Computed values

Mg₂HfVO₆ (No. 1) | r²SCAN+U | bulk elastic modulus 180 GPa
15R-barium manganese trioxide | r²SCAN+U | stiffness coefficient c11 197 GPa | stiffness coefficient c12 69.0 GPa | stiffness coefficient c13 42.6 GPa | stiffness coefficient c33 276 GPa | stiffness coefficient c44 25.7 GPa | stiffness coefficient c14 1.3 GPa
PtTe (No. 63) | DFT (r2SCAN) | platinum 5d occupation number per atom 8.9 | occupied Pt 5d band centre relative to E_F -3.41 eV | tellurium 5s occupation number per atom 1.9 | occupied Te 5s band centre relative to E_F -12.00 eV | tellurium 5p occupation number per atom 4.0 | occupied Te 5p band centre relative to E_F -4.08 eV
CaAuGa₄ (No. 63) | DFT (r2SCAN) | interband ε_2 at 3 eV 14 | interband ε_2 at 5 eV 4.7